## triclinic BaP10Si7 (space group No. 1), -0.8% biaxial strain in the (001) plane
PET-OMat-S (machine-learned potential) results
E_strain: 1.097 meV/atom
half-trace of the in-plane stress tensor (compression negative): -1.067 GPa

## orthorhombic BaCuLaS2Se (space group No. 63), +3% biaxial strain in the (100) plane, other dimensions held
SevenNet-l3i5 (machine-learned potential) results
E_strain: 13.13 meV/atom
half-trace of the in-plane stress tensor (compression negative): 2.427 GPa